Simulation summary

r2SCAN gives tetragonal HgS4SnTl2 (space group I-42m) a total magnetic moment per atom of 0.00 Bohr magnetons per atom.
r2SCAN+U+rVV10 predicts that orthorhombic CuO2Sr has a total magnetic moment per atom of 0.00 Bohr magnetons per atom.